Computed values

DFT-HSE06 predicts that vanadium incorporated on the Mg sublattice in B1 MgO (charge +1, spin 1, about D4h symmetry, nucleus: Mg with 6 O at 2.08 to 2.13 Å, 3.0 Å from the atom with the most spin, mean of 8 alike) has a quadrupole coupling eQVzz/h of ²⁵Mg of 0.88 MHz and a net spin on the atom (in its Voronoi cell) of 0.001 electrons.